Computed values

K2NiVBr6 [P21/c, #14] was studied in r2SCAN+U, where its calculated electronic band gap equals 1.2 eV.

BiSb [Imm2, #44] was studied in r2SCAN+D4, where its calculated electronic band gap equals 0.0 eV.

TcAl6 [Cmcm, #63] was studied in r2SCAN meta-GGA, where its calculated electronic band gap equals 0.0 eV.

ThSbSe2 [P-3m1, #164] was studied in HSE06 hybrid DFT, where its calculated electronic band gap equals 1.1 eV.